First-principles data

A Zn atom (bonded to 3 O; 2.66 Å from the defect) at an O vacancy holding one H (charge -1; as H on metal; the missing O was bonded to 1 Ga and 3 Zn; nearest metals Zn at 2.0 Å, Ga at 2.2 Å, Zn at 2.5 Å, Zn at 2.5 Å and Zn at 2.7 Å) in low-density a-InGaZnO4 (ρ = 5.53 g/cm³) was studied in r2SCAN (remark: such values missed their lab check; a learned potential made the glass; it may ionize in a larger cell; metals trap two of the electrons, and in HSE06 such forms are almost never as stable as charge +1), where its quadrupole coupling C_Q of ⁶⁷Zn equals -17.5 MHz and its field-gradient asymmetry η equals 0.62.